formula; symmetry; case; functional; remark; result
the gas-phase ligand exchange WHCl5 + BH3 → WH2Cl4 + BH2Cl; -; -; transition-state theory with Eckart tunneling on CCSD(T)//ωB97X-D3(BJ) (ωB97X-V for some structures); "not checked against measurements; in ωB97M-V at 300 °C it's limited by collisions, so only an upper bound; overstated, as the saddle lies below the reactants; another path may be far faster; its basis overbinds saddles with such heavy atoms, so the barrier is probably too low"; "log10 of the rate constant in cm³ molecule⁻¹ s⁻¹ (100 °C, high-pressure limit) -9.2; log10 of the rate constant in cm³ molecule⁻¹ s⁻¹ (200 °C, high-pressure limit) -9.2; log10 of the rate constant in cm³ molecule⁻¹ s⁻¹ (300 °C, high-pressure limit) -9.2; log10 of the rate constant in cm³ molecule⁻¹ s⁻¹ (400 °C, high-pressure limit) -9.4"
amorphous In-Ga oxide (In:Ga = 2:1); -; "In atom (bonded to 6 O; to 5 O without the defect; 2.76 Å from the defect) at interstitial H (charge -1; as a hydroxyl; nearest metals In at 2.6 Å, In at 2.8 Å, In at 2.8 Å, In at 2.8 Å and Ga at 2.8 Å)"; LAK on r2SCAN geometries; "such values missed their lab check, which had only other elements; a learned potential made the glass; metals trap two of the electrons, and in HSE06 such forms are almost never as stable as charge +1; includes a lasting rearrangement of the glass"; quadrupole coupling C_Q of ¹¹⁵In 118 MHz
diamond-cubic Ge; Fd-3m; C on Ge's site next to Sn on Ge's site, at the measured lattice, charge 0, C3v symmetry, local vibrational mode: the highest of 2, 2-fold degenerate; HSE06; -; harmonic wavenumber (64-site cell, one k-point) 558 cm-1
wurtzite AlN with Mg on 16.7% of the cation sites and Ti on 16.7% of the cation sites; -; (0001) film at -1% biaxial strain, one quasi-random Al32Mg8Ti8N48 cell, lowest unconstrained path found for polarization reversal in 48 formula units; r2SCAN; not checked against measurements; switching barrier 71.8 meV per formula unit
a-InGaZnO (In:Ga:Zn = 2:3:1); -; "O atom (bonded to 1 In and 2 Ga; 3.10 Å from the defect) at an O vacancy with one H 2.1 Å away (charge -1; as H on metal; the missing O was bonded to 1 In and 2 Ga; the metals nearest to the vacant site are Ga at 1.6 Å, Ga at 1.6 Å, In at 2.3 Å, Ga at 3.5 Å and Ga at 3.8 Å)"; r2SCAN; "such values missed their lab check; a learned potential made the glass; metals trap two of the electrons, and in HSE06 such forms are almost never as stable as charge +1"; "quadrupole coupling C_Q of ¹⁷O 5.74 MHz; field-gradient asymmetry η 0.54"
aqueous-phase scission of the germanium–silicon bond in GeH₂F-SiH₃ (a molecular model for SiGe) by the HF₂⁻ ion; -; 3 further explicit waters, etchant at 1 mol/L, an alternative to the lowest path found, direct path with no adduct; PBE0-D3(BJ)/SMD//B3LYP-D4; "this method missed its lab check; ωB97M-V's barriers for Ge and SiGe are far above those from measured etch rates"; Gibbs energy barrier at 25 °C (largest rise from the reactants or any minimum reached first) 152.3 kJ/mol
Ag; Fm-3m; in tension along [100], other stresses relaxed; r2SCAN; past the first instability in r2SCAN; transverse strain (along [010], at 42.5% tensile strain) -7.0 %
Si; -; defect pair of Te at a substitutional site and Zn at a substitutional site, charge +1, spin 1/2, about Cs symmetry, nucleus: Si with 4 Si at 2.36 to 2.37 Å, 3.8 Å from the atom with the most spin, mean of 2 alike; r2SCAN on HSE06 geometries; "probably depends on the cell's size; the isotropic part lacks core polarization"; "isotropic ²⁹Si hyperfine coupling a -9.30 MHz; axial ²⁹Si hyperfine coupling b (A∥ = a + 2b) -3.71 MHz"
SnO2; P42/mnm; cleavage on the (100) plane, rutile-type structure, cut between atomic planes 0.53 Å apart, with O outermost on both sides; r2SCAN; -; "traction (at a rigid opening of 0.15 Å) 16.3 GPa; traction (at a rigid opening of 0.3 Å) 24.6 GPa; traction (at a rigid opening of 0.45 Å) 27.3 GPa; traction (at a rigid opening of 0.49 Å) 27.5 GPa; traction (at a rigid opening of 0.6 Å) 26.8 GPa; traction (at a rigid opening of 0.8 Å) 23.3 GPa"
initially bare 4H-SiC(11-20) after adsorption of 11.2 Cl per nm²; -; removal of one surface atom as SiCl3(g), 1.07 nm² cell; rev-vdW-DF2//r2SCAN+rVV10; "not checked against measurements; a rebuilt layer, which a real surface needn't reach; an upper bound"; removal energy (at the easiest site found, with any ligands taken from the surface) 2.68 eV
the aqueous cleavage of the Si-N bond of Si(SiH3)2(NH2)-NHSiH3 (a cluster model of silicon-rich nitride) by F⁻; -; 3 further explicit waters, etchant at 1 mol/L, associative path; r2SCAN-D4/SMD//B3LYP-D4; this method missed its lab check; "Gibbs energy of the reactant complex relative to the separated reactants (25 °C) 20.7 kJ/mol; Gibbs energy of the first transition state relative to the separated reactants (Si-F forms, 25 °C) 31.5 kJ/mol; Gibbs energy of the first intermediate relative to the separated reactants (adduct, 25 °C) 27.5 kJ/mol; Gibbs energy of the second transition state relative to the separated reactants (H transfer, 25 °C) 58.5 kJ/mol; Gibbs energy of the second intermediate relative to the separated reactants (adduct, 25 °C) 64.0 kJ/mol; Gibbs energy of the product complex relative to the separated reactants (25 °C) 9.9 kJ/mol"
β-Si₃N₄(0001) slab capped with 6.0 NH₂/nm² and 6.0 NH/nm²; -; "etch step (*N)SiF3 + HCl(g) + NH3(g) → *NH + NH3(g) + SiClF3(g) (HCl breaking the last Si-N back bond, with NH3 as the proton's relay; once the site has reacted with 2 HF), 1.50 nm² cell"; RPBE//r2SCAN+rVV10; "not checked against measurements; a proton is already shared or passed in the adsorbed state"; co-adsorption energy of both molecules before reaction (negative if bound) -0.71 eV